Computed values

Compound; Space group; Case; Functional; Result
Au1 O7 Ru1 V2; C2; -; PBE; volume 13 Å³ per atom
Ca2AsF; P-3m1; -; PBEsol; E_f -1.8 eV per atom
ordered PtGe₀.₅Si₀.₅; Pmc2₁; +2% biaxial strain in the (001) plane; MACE-MPA-0 (machine-learned potential); volume 16 Å³ per atom
Ir1 Ni2 Pt1 Si4; Pm; -2.4% biaxial strain in the (100) plane; RPBE; DOS within ~0.2 eV of EF 0.261 states/eV per atom